formula, space group, theory, direction-averaged hole mass m_h (harmonic mean) [m_0]
CsKNaSb, P-3m1, DFT (r2SCAN), 0.880